Within r2SCAN, an O atom (bonded to 1 In, 1 Ga and 2 Zn; 3.83 Å from the defect) at an O vacancy holding one H (charge -1; as H on metal; the missing O was bonded to 2 In, 1 Ga and 1 Zn; nearest metals In at 1.3 Å, In at 2.1 Å, Ga at 2.3 Å, Zn at 2.7 Å and Ga at 3.4 Å) in amorphous InGaZnO4 (cooled at 3 K/ps) (remark: not checked against measurements; a learned potential made the glass; metals trap two of the electrons, and in HSE06 such forms are almost never as stable as charge +1; without the cell's charged background, about 0.2 eV higher per unit of positive charge; with the core hole its sign may differ) is found to have an initial-state O 1s binding-energy shift (relative to its element's mean in the defect-free film) of 0.38 eV and an initial-state O 1s binding-energy shift (relative to the same atom without the defect) of 0.09 eV.